At the r²SCAN level, the (111) facet of Ca5AgO6 [C2/m] (terminated by Ca2O2 over CaAgO2) shows a m_loc of the uppermost Ag sites of 0.31 Bohr magnetons.